hexagonal La2O3 [P-3m1], Co on La's site, charge +3, spin 5/2, about Cs symmetry, nucleus: La with 7 O at 2.34 to 2.72 Å, 3.99 Å from the atom with the most spin, mean of 2 alike by DD-PBE0 on HSE06 geometries (remark: hardly checked against measurements for such a metal; a lower, rearranged state exists; the isotropic part lacks core polarization) → isotropic HFCC for lanthanum-139 3.58 MHz, anisotropic HF constant b of ¹³⁹La (defined by A∥ = a + 2b) 1.05 MHz
HfZrO4 [Pc], La on Hf's site next to Ta on Hf's site, polar orthorhombic phase, Hf and Zr in alternate (001) planes, charge +1, spin 1/2, about C1 symmetry, nucleus: La with 8 O at 2.29 to 2.96 Å, part of the defect, 2.32 Å from the atom with the most spin by DD-PBE0 on HSE06 geometries (remark: a lower, rearranged state exists; the isotropic part lacks core polarization) → isotropic HFCC for lanthanum-139 106 MHz, anisotropic HF constant b of ¹³⁹La (defined by A∥ = a + 2b) 48.1 MHz
monoclinic ZrO2 [P21/c], La on Zr's site next to interstitial H, charge -1, spin 1/2, about C1 symmetry, nucleus: La with 7 O at 2.26 to 2.46 Å, part of the defect, 3.61 Å from the atom with the most spin by DFT-HSE06 (remark: hardly checked against measurements for such a metal; this charge is never the stable one; the isotropic part lacks core polarization) → isotropic HFCC for lanthanum-139 -3.75 MHz, anisotropic HF constant b of ¹³⁹La (defined by A∥ = a + 2b) 0.45 MHz
monoclinic HfO2 [P21/c], La on Hf's site next to Si on Hf's site, charge 0, spin 1/2, about C1 symmetry, nucleus: La with 7 O at 2.22 to 2.60 Å, part of the defect, 4.41 Å from the atom with the most spin by DD-PBE0 on HSE06 geometries (remark: a lower, rearranged state exists; the isotropic part lacks core polarization) → isotropic HFCC for lanthanum-139 36.5 MHz, anisotropic HF constant b of ¹³⁹La (defined by A∥ = a + 2b) 9.82 MHz